Relaxed structures from a DFT study of these cases:
- the sublimation Ga2(C4H11N2)2(Me)4(s) → Ga2(C4H11N2)2(Me)4(g) (C4H11N2 has SMILES CC(C)(C)N[NH-]); molecular crystal, an ordered model of a disordered crystal
- the sublimation 1/2 Ga2(C4H11N2)2(Me)4(s) → GaC6H17N2(g) (C4H11N2 has SMILES CC(C)(C)N[NH-]); molecular crystal, an ordered model of a disordered crystal
- solid Ga2(C4H11N2)2(Me)4 (C4H11N2 has SMILES CC(C)(C)N[NH-]); molecular crystal, an ordered model of a disordered crystal
- gaseous Ga2(C4H11N2)2(Me)4 (C4H11N2 has SMILES CC(C)(C)N[NH-]); an ordered model of a disordered crystal
- gaseous GaC6H17N2, the monomer of Ga2(C4H11N2)2(Me)4 (C4H11N2 has SMILES CC(C)(C)N[NH-]); an ordered model of a disordered crystal

They can include metastable forms, forms that only their symmetry keeps from distorting, and reference structures, such as a clean host or a free molecule. Many lattices were held, and may come from another functional.

A free molecule (6 C, 1 Ga, 17 H and 2 N atoms), relaxed in rev-vdW-DF2:
26
pbc="F F F"
H -1.31 -1.783 1.034
H -0.322 -1.336 -0.881
H 2.534 0.339 3.031
H 1.131 1.318 2.514
H 2.581 1.192 1.476
H 1.466 -3.195 0.063
H 2.303 -3.219 1.632
H 3.043 -2.379 0.253
H -2.612 -0.562 -1.672
H -2.992 1.165 -1.46
H -2.899 0.096 -0.032
H -1.292 2.716 -0.407
H 0.303 2.102 0.109
H -1.162 1.66 1.032
H -0.427 -0.066 -2.863
H 0.776 1.017 -2.105
H -0.753 1.679 -2.748
N -0.772 -0.913 1.118
N -0.276 -0.543 -0.23
Ga 1.159 -0.943 1.296
C 1.925 0.643 2.167
C 2.086 -2.599 0.749
C -2.458 0.311 -1.016
C -0.765 1.852 0.025
C -0.301 0.824 -2.223
C -0.966 0.624 -0.861
